{"formula": "[Cu(CN)(H2O)3](aq)", "case": "roughly tetrahedral, singlet, ligand bound by 1 C; ligand, in any protonation state: cyanide", "xc": "ωB97M-V/SMD//B3LYP-D4 with no outer waters", "Cu–C(ligand) WBI": 0.52, "copper–water Wiberg bond order (WBO)": 0.07}